1. (101̄0) hexagonal ordered CaMg₁.₅Zn₀.₅ surface (P6₃/mmc), 5.3 Å slab: PBEsol workfunction 3.1 eV